First-principles data

non-crystalline In–Ga–Zn oxide with [In]:[Ga]:[Zn] = 4:1:1, O atom (bonded to 4 In; 3.35 Å from the defect) at an O vacancy holding one H (charge +1; as H on metal; the missing O was bonded to 3 In; nearest metals In at 2.1 Å, In at 2.2 Å, In at 2.2 Å, In at 3.0 Å and In at 3.5 Å) | r2SCAN (remark: not checked against measurements; a learned potential made the glass; without the cell's charged background, about 0.2 eV higher per unit of positive charge; with the core hole its sign may differ) | initial-state contribution to the O 1s binding energy shift from the average over O atoms in the defect-free film: -0.04 eV | initial-state O 1s core-level binding energy shift relative to the same atom in the defect-free structure: 0.09 eV
α-cristobalite SiO2(101) with 4.9 single silanols per nm², band of the bend of CH bonded to two C and Ir (mixed with the twist of CH2 bonded to two C; the 3rd highest in wavenumber of 8 such; one mode per cell) at the reacting site after the step O-H* + Ir(EtCp)(cod) → O-Ir(cod)* + EtCpH (cod = 1,5-cyclooctadiene), 1.6 nm² cell | r2SCAN+rVV10 (remark: such values missed their lab check in r2SCAN+rVV10; the product may have lower forms) | harmonic frequency: 1187 cm^-1
RuH(PF₃)₄(a) → Ru(PF₃)₄(a) + H(a) on the Ru(0001) facet | rev-vdW-DF2 (remark: this method missed its lab check; a bond is so stretched that an adsorbate may be little more than its pieces) | ETS − EIS, with the adsorbed reactant as initial state: 0.06 eV
fluorinated (001) surface of monoclinic HfO₂ with a bridging F coverage of 7.6 nm⁻², surface Hf atom (bonded to 4 O and 2 F, and to F of the adsorbate; 0.9 Å below the adsorbate-free surface's top heavy atom) beside reacted MoF6 (split into F5Mo (on Hf and O) and F (on Hf)), surface coverage 0.95 nm⁻² | r2SCAN on r2SCAN+rVV10 geometries (remark: one of several forms of this termination; the surface is metastable, as it has a lower form; other products may be lower) | initial-state Bader charge of Hf (no core hole): 2.74 e | Hf Bader charge (core-hole state, incl. hole charge): 2.93 e
freestanding (001)-oriented tetragonal Hf₀.₅Zr₀.₅O₂ (P42/nmc) thin film with a thickness of 6 cation layers, indices based on a 3.6 × 3.6 × 5.2 Å unit cell, layered Hf/Zr ordering, 4 adsorbed H₂O per face, 26 Å² surface cell | one-shot HSE06 on r2SCAN+rVV10 orbitals and geometries (remark: this method missed its lab check; it may have no barrier to the lower form; some molecules are loosely bound and turn easily; sensitive to the arrangement of H; only metastable; the k-mesh can miss a band edge) | bulk-referenced IP of the surface with the higher vacuum energy: 8.30 eV | E_vac − E_VBM(bulk) on the side with the lower vacuum level: 8.21 eV
amorphous In-Zn oxide (In:Zn = 1:2), O atom (bonded to 1 In and 3 Zn; 2.62 Å from the defect) at an O vacancy (charge 0; the missing O was bonded to 1 In and 3 Zn; nearest metals Zn at 1.5 Å, Zn at 1.7 Å, Zn at 1.8 Å, In at 2.8 Å and In at 2.9 Å) | HSE06 on r2SCAN geometries (remark: such values missed their lab check; a learned potential made the glass) | oxygen-17 quadrupolar coupling C_Q: 3.32 MHz
hexagonal GaN, P_N-P_N, charge 0, Cs symmetry, local vibrational mode: the 3rd highest of 4, in a phonon gap | r2SCAN | kinetic energy distribution (KED) fraction for the P atom in the defect: 0.72 | mode KE fraction on one Ga (2.20 Å from defect P): 0.13 | mode KE fraction on one Ga (2.21 Å from defect P): 0.07 | mode KE fraction on one nearby P: 0.02 | tilt of the defect P atom's oscillation direction away from the c-axis: 46 °
wurtzite AlN (P63mc), Os on Al's site, charge +2, spin 1/2, about Cs symmetry, nucleus: Al with 4 N at 1.85 to 1.98 Å, 2.99 Å from the atom with the most spin, mean of 2 alike | HSE06 (remark: the isotropic part lacks core polarization) | smallest-magnitude principal component of A(²⁷Al): 17.8 MHz | intermediate-magnitude principal value of the ²⁷Al hyperfine tensor: 18.4 MHz | aluminum-27 A-tensor principal value with the largest magnitude: 25.6 MHz
orthorhombic PbZrO₃, Ru_Zr center | HSE06 (remark: a charge may not be stable; a further charge may be stable) | highest stable charge state: 3 e
Mo₃Si (Pm-3n), Cr₃Si-type phase, stretched in the [100] direction under uniaxial stress conditions | PBEsol (remark: past the first instability in r2SCAN) | true axial stress σt under 35% tensile strain: 40.9 GPa | true axial stress σt under 37.5% tensile strain: 40.3 GPa
C (Fd-3m), B_C-Mg_C, charge 0, spin 1/2, about Cs symmetry, nucleus: Mg with 11 C at 1.87 to 2.59 Å and 1 B at 1.88 Å, part of the defect, 1.92 Å from the atom with the most spin | r2SCAN on HSE06 geometries (remark: the isotropic part lacks core polarization) | isotropic HFCC of magnesium-25: 12.5 MHz | anisotropic ²⁵Mg hyperfine coupling constant b (A∥ = a + 2b): -5.43 MHz
one Cl atom on free-standing monolayer h-BN with a four-atom hole (one N and its three neighbours) whose 6 rim atoms each carry one H | rev-vdW-DF2 on r2SCAN+rVV10 geometries (remark: r2SCAN+rVV10 missed the one such barrier measured; partly strain, at r2SCAN+rVV10's lattice constant) | E(TS) − E(sheet) − E(free atom) for passage through the sheet: 0.13 eV | energy relative to ½ Cl₂ at the transition state for passing through: 1.55 eV | saddle-point energy for passage through the sheet, relative to the pristine-sheet adatom: 0.87 eV
non-crystalline In–Ga–Zn oxide with [In]:[Ga]:[Zn] = 2:1:3, O atom (bonded to 2 In and 2 Zn; 2.92 Å from the defect) at an O vacancy holding one H (charge -1; as H on metal; the missing O was bonded to 1 In and 3 Zn; nearest metals Zn at 2.0 Å, Zn at 2.2 Å, In at 2.2 Å, Zn at 2.4 Å and Zn at 3.2 Å) | LAK on r2SCAN geometries (remark: such values missed their lab check; a learned potential made the glass; it may ionize in a larger cell; metals trap two of the electrons, and in HSE06 such forms are almost never as stable as charge +1; the sign means little, as η is near 1) | oxygen-17 quadrupolar coupling C_Q: 2.26 MHz
non-crystalline In–Ga–Zn oxide with [In]:[Ga]:[Zn] = 3:2:1, O atom (bonded to 1 In, 1 Ga and 1 Zn; 3.94 Å from the defect) at an O vacancy with one H 3.5 Å away (charge -1; as H on metal; the missing O was bonded to 1 Ga and 3 Zn; the metals nearest to the vacant site are Zn at 1.5 Å, Ga at 1.7 Å, Zn at 2.0 Å, In at 3.3 Å and Ga at 3.5 Å) | LAK on r2SCAN geometries (remark: such values missed their lab check; a learned potential made the glass; metals trap two of the electrons, and in HSE06 such forms are almost never as stable as charge +1; the sign means little, as η is near 1) | oxygen-17 quadrupolar coupling C_Q: 2.79 MHz
clean amorphous Al₂O₃ surface, one impact of a neutral 50 eV Ar atom, 0 K slab, normal-incidence trajectory whose line lies 0.83 Å from O 1.5 Å under the top and 1.21 Å from Al 1.9 Å under the top | r2SCAN molecular dynamics (remark: not checked against measurements; one trajectory, not a mean; a learned potential made the glass) | relaxed retained-Ar depth below the host's top atom, negative above it: 4.5 Å | distance from the Ar that stays to the nearest O atom (after relaxing): 2.50 Å | number of bonds of the slab remaining broken among retained atoms, after relaxation: 3 | count of newly formed bonds among the remaining slab atoms after relaxation: 9
diamond-cubic Ge (Fd-3m), In on Ge's site next to a vacancy of Ge, at the measured lattice, charge 0, spin 1/2, about C2h symmetry, nucleus: Ge with 4 Ge at 2.45 to 2.48 Å, 4.16 Å from the atom with the most spin, mean of 2 alike | HSE06 (remark: probably depends on the cell's size; sensitive to the k-mesh; rough, as it's sensitive to the k-mesh; the isotropic part lacks core polarization) | smallest-magnitude principal value of the ⁷³Ge hyperfine tensor: -11.2 MHz | intermediate-magnitude principal value of the ⁷³Ge hyperfine tensor: -11.3 MHz | germanium-73 hyperfine interaction along the principal axis of strongest coupling: -13.7 MHz